{"compound": "elementary step cyclo[CH2CH2CHCHCH]* → CpH* + H* over Ru(0001)", "method": "rev-vdW-DF2", "C-H bond length in the transition state (breaking bond) [Å]": 1.41, "magnitude of the imaginary vibrational wavenumber at the saddle point, slab kept rigid [1/cm]": 620, "Bader charge on the adsorbate in the transition state (net) [e]": -0.31, "E_ZPE(TS) − E_ZPE(IS) [eV]": -0.11}